[PET-OMat-S (machine-learned potential)] hexagonal SiTiZr (space group P-62m): elastic stiffness coefficient c44 = 91.01 GPa, Poisson's ratio νH in the Hill approximation = 0.268, vL (polycrystal) = 6.508 km/s, polycrystalline shear wave velocity = 3.666 km/s, Debye temperature ΘD from the average sound velocity = 466.2 K
[WC] tetragonal AlCCo2Fe (space group P4/mmm) (remark: doubtful: it includes the strain energy of another functional's geometry): formation enthalpy = -0.23 eV atom⁻¹